Calculated properties

Al2PBi [R3m]; DFT (PBEsol); elastic stiffness constant C44: 25.52 GPa
Fe₈Hf₃W [No. 156]; PET-OMat-S (machine-learned potential); elastic stiffness constant C44: 62.01 GPa; Poisson's ratio (Voigt–Reuss–Hill average): 0.269; polycrystalline longitudinal sound velocity: 4.206 km s⁻¹; transverse sound velocity vt of the polycrystalline aggregate: 2.364 km s⁻¹; Debye temperature derived from elastic moduli: 329.6 K
CdLiSn [No. 194]; PET-OMAD-S (machine-learned potential); elastic stiffness constant C44: 9.46 GPa; Poisson's ratio (Voigt–Reuss–Hill average): 0.374; polycrystalline longitudinal sound velocity: 3.425 km s⁻¹; transverse sound velocity vt of the polycrystalline aggregate: 1.535 km s⁻¹; Debye temperature derived from elastic moduli: 184.7 K
AgCo₂Cu [No. 187]; PET-OMat-S (machine-learned potential); elastic stiffness constant C44: 40.53 GPa; Poisson's ratio (Voigt–Reuss–Hill average): 0.337; polycrystalline longitudinal sound velocity: 4.800 km s⁻¹; transverse sound velocity vt of the polycrystalline aggregate: 2.381 km s⁻¹; Debye temperature derived from elastic moduli: 338.4 K
Ba₂O₆PbTi [No. 99]; SevenNet-0 (machine-learned potential); elastic stiffness constant C44: 62.21 GPa
AuIn2 [Fm-3m]; DFT (PBE); elastic stiffness constant C44: 20.04 GPa; Poisson's ratio (Voigt–Reuss–Hill average): 0.350; polycrystalline longitudinal sound velocity: 2.883 km s⁻¹; transverse sound velocity vt of the polycrystalline aggregate: 1.386 km s⁻¹; Debye temperature derived from elastic moduli: 159.2 K [observed: Debye temperature 187 K (CaF2 type, calorimetric, extrapolated to 0 K)]
Ca₂Cl₂O₂Zn [No. 139]; MACE-MPA-0 (machine-learned potential); elastic stiffness constant C44: 22.81 GPa; Poisson's ratio (Voigt–Reuss–Hill average): 0.303; polycrystalline longitudinal sound velocity: 5.391 km s⁻¹; transverse sound velocity vt of the polycrystalline aggregate: 2.866 km s⁻¹; Debye temperature derived from elastic moduli: 373.1 K
C₂PdRb₂ [No. 164]; PET-OMAD-S (machine-learned potential); elastic stiffness constant C44: 4.85 GPa; Poisson's ratio (Voigt–Reuss–Hill average): 0.317
CdHg4S5 [R3m]; Stillinger-Weber (force field); elastic stiffness constant C44: 24.37 GPa
AlC₂V [No. 156]; PET-OMAD-S (machine-learned potential); elastic stiffness constant C44: 83.23 GPa
NbSiC2 [R3m]; PET-OMAD-S (machine-learned potential); elastic stiffness constant C44: 45.25 GPa
GePtZr [No. 216]; DFT-LDA; elastic stiffness constant C44: 80.60 GPa; Poisson's ratio (Voigt–Reuss–Hill average): 0.331; polycrystalline longitudinal sound velocity: 4.972 km s⁻¹; transverse sound velocity vt of the polycrystalline aggregate: 2.499 km s⁻¹; Debye temperature derived from elastic moduli: 313.1 K